monoclinic ordered PbSr0.5Ca0.5Te2 (P2/m, #10)
functional: MACE-MPA-0 (machine-learned potential)
formation energy: -1.06 eV per atom

NaAg2Bi3ZrS8 (C2/m)
functional: WC
remark: doubtful: it includes the strain energy of another functional's geometry
formation energy: -0.65 eV per atom

tetragonal RhPtLaGe2 (P4/nmm, #129)
functional: LDA
remark: doubtful: it includes the strain energy of another functional's geometry
formation energy: -0.98 eV per atom

Ca2MgAg3 (P-3m1)
functional: BEEF-vdW
remark: doubtful: it includes the strain energy of another functional's geometry
formation energy: -0.27 eV per atom

monoclinic TiHfTe3 (P2_1/m, #11)
functional: PET-OMat-S (machine-learned potential)
formation energy: -0.75 eV per atom

monoclinic RbCs2I3Br6 (C2/m, #12)
functional: HSE06
formation energy: -1.10 eV per atom

rhombohedral AgPd2La3 (R-3c, #167)
functional: SevenNet-0 (machine-learned potential)
formation energy: -0.60 eV per atom

trigonal ordered LaPtSb0.5P0.5 (P3m1, #156)
functional: r²SCAN+SOC
remark: doubtful: it includes the strain energy of another functional's geometry
formation energy: -1.37 eV per atom

monoclinic Sn2Pd3Au2 (C2/m, #12)
functional: r²SCAN+SOC
remark: doubtful: it includes the strain energy of another functional's geometry
formation energy: -0.30 eV per atom

Ga2S2Te (Cc)
functional: PET-OMAD-S+D3(BJ) (machine-learned potential)
formation energy: -0.57 eV per atom

triclinic Ni7Co4Fe (P-1, #2)
functional: r²SCAN+rVV10
remark: doubtful: it includes the strain energy of another functional's geometry
formation energy: -0.04 eV per atom

BeGaSiN3 (Cc)
functional: LDA
formation energy: -1.21 eV per atom

BaPdZnAl (R3m)
functional: HSE06
remark: doubtful: it includes the strain energy of another functional's geometry
formation energy: -0.55 eV per atom

orthorhombic Na2LiBa3SbBi2 (Amm2, #38)
functional: BEEF-vdW
formation energy: -0.81 eV per atom

triclinic CoFeAu2F12 (P-1, #2)
functional: r²SCAN+rVV10
formation energy: -1.74 eV per atom

monoclinic WNb2Se2S4 (Cm, #8)
functional: HSE06+D3(BJ)
remark: doubtful: it includes the strain energy of another functional's geometry
formation energy: -0.94 eV per atom

tetragonal CdLiAgSiS4 (I-4, #82)
functional: HSE06
formation energy: -0.82 eV per atom

Cs2K2CdP2 (R-3m)
functional: r2SCAN
formation energy: -0.45 eV per atom

RbSc5Se8 (C2/m)
functional: PBEsol
formation energy: -1.70 eV per atom

tetragonal TaHfGe (P4/nmm, #129)
functional: r2SCAN
formation energy: -0.61 eV per atom

trigonal CrTa2S6 (P-31m, #162)
functional: SevenNet-l3i5 (machine-learned potential)
remark: doubtful: it includes the strain energy of another functional's geometry
formation energy: -0.90 eV per atom

orthorhombic Mo2Ag3CuTe8 (F222, #22)
functional: r²SCAN+rVV10
formation energy: -0.05 eV per atom

MoSi2-type AlAu2
functional: MACE-MPA-0 (machine-learned potential)
formation energy: -0.31 eV per atom
measured: AlAu2 (γ): formation enthalpy = -104.7 kJ/mol

cubic AlCuNiIr (F-43m, #216)
functional: BEEF-vdW
remark: doubtful: it includes the strain energy of another functional's geometry
formation energy: -0.39 eV per atom